Computed values

* NaRuPb₂O₆ (R3, rhombohedral): HSE06 (remark: doubtful: it relaxed to a cell whose proportions differ from the given one's by over 8%) c44 30.39 GPa, largest on-site spin moment 1.729 μ_B, Poisson's ratio νH in the Hill approximation 0.295, longitudinal sound speed in the polycrystalline material 4.015 km s⁻¹, vt (polycrystal) 2.163 km s⁻¹, θD from the mean sound velocity 298.0 K
* ZrVBr₆ (P3̄1m, trigonal): PET-OMat-S+D3(BJ) (machine-learned potential) c44 0.85 GPa, maximum phonon frequency at Γ (simulation cell) 274.6 cm⁻¹, Poisson's ratio νH in the Hill approximation 0.330
* Ta₃TiMo₂ (P4/mmm, tetragonal): MACE-MPA-0 (machine-learned potential) c44 45.42 GPa, Poisson's ratio νH in the Hill approximation 0.363, longitudinal sound speed in the polycrystalline material 4.720 km s⁻¹, vt (polycrystal) 2.189 km s⁻¹, θD from the mean sound velocity 284.4 K
* HfCu₆Ga (P4/mmm, tetragonal): PET-OMat-S (machine-learned potential) c44 75.16 GPa, Poisson's ratio νH in the Hill approximation 0.355, longitudinal sound speed in the polycrystalline material 4.319 km s⁻¹, vt (polycrystal) 2.049 km s⁻¹, θD from the mean sound velocity 287.5 K
* Ba₂HFCl₂ (P4̄m2, tetragonal): SevenNet-l3i5+D3(BJ) (machine-learned potential) c44 15.34 GPa, Poisson's ratio νH in the Hill approximation 0.315, longitudinal sound speed in the polycrystalline material 3.765 km s⁻¹, vt (polycrystal) 1.957 km s⁻¹, θD from the mean sound velocity 227.9 K
* Tl₂SnPbBr₆ (R3, rhombohedral): SevenNet-l3i5 (machine-learned potential) c44 6.08 GPa, Poisson's ratio νH in the Hill approximation 0.317, longitudinal sound speed in the polycrystalline material 1.684 km s⁻¹, vt (polycrystal) 0.872 km s⁻¹, θD from the mean sound velocity 85.06 K
* InBN₂ (P4̄m2, tetragonal): PET-MAD-S 1.6 (machine-learned potential) c44 89.27 GPa, Poisson's ratio νH in the Hill approximation 0.302, longitudinal sound speed in the polycrystalline material 7.441 km s⁻¹, vt (polycrystal) 3.960 km s⁻¹, θD from the mean sound velocity 612.6 K
* FrFeF₆ (R3̄, rhombohedral): PBEsol c44 2.70 GPa, largest on-site spin moment 2.241 μ_B, Poisson's ratio νH in the Hill approximation 0.275, longitudinal sound speed in the polycrystalline material 1.876 km s⁻¹, vt (polycrystal) 1.046 km s⁻¹, θD from the mean sound velocity 132.9 K